Calculated properties

r2SCAN on r2SCAN+rVV10 geometries predicts that a C atom (bonded to 2 O, and to O of the surface) of intact adsorbed CO2 on aminated monoclinic HfO2(001), with 3.8 bridging NH2 and 3.8 bridging OH per nm² (coverage 0.95 per nm²) (remark: the surface is metastable, as it has a lower form; at best metastable, as a reacted form is lower) has a ground-state q_Bader(C) of 2.23 e.